When MoO2Cl2 adsorbed on a full inhibitor layer of bis(dimethylamino)dimethylsilane (bound by SiMe2(NMe2)2 + H* → SiC4H12N* + C2H7N; 2.0 per nm²) on amorphous MoO3 slab with a surface OH density of 4.1 per nm², modeling the native oxide on molybdenum (slab cell with a surface area of 1.46 nm²) is calculated with r2SCAN+rVV10 (remark: one patch of a glass that a learned potential made), the shortest molybdenum–nitrogen distance, from the molecule to an inhibitor is 2.38 Å, the Mo height of the precursor above the pristine layer's top heavy atom is 1.0 Å and the net Bader charge on the adsorbed molecule is -0.19 e.